DFT results

* amorphous In-Ga-O with In:Ga = 2:1, In atom (bonded to 5 O; 3.97 Å from the defect) at an O vacancy (charge +2; the missing O was bonded to 3 In and 1 Ga; nearest metals Ga at 2.1 Å, In at 2.2 Å, In at 2.6 Å, In at 2.6 Å and Ga at 3.3 Å): r2SCAN meta-GGA (remark: not checked against measurements; a learned potential made the glass; without the cell's charged background, about 0.2 eV higher per unit of positive charge; with the core hole its sign may differ) initial-state In 1s core-level binding energy shift relative to the In average in the defect-free film 0.23 eV, initial-state chemical shift of the In 1s XPS binding energy from the same atom's defect-free value -0.05 eV
* a-InGaZnO4 at a low density of 5.24 g/cm³, In atom (neighbours O at 2.10, 2.14, 2.17, 2.19, 2.25 and 2.33 Å; nearest metal Zn at 3.00 Å), defect-free, quenched sample 2: r2SCAN meta-GGA (remark: not checked against measurements; a learned potential made the glass) initial-state In 1s core-level binding energy shift relative to the In average in the defect-free film -0.07 eV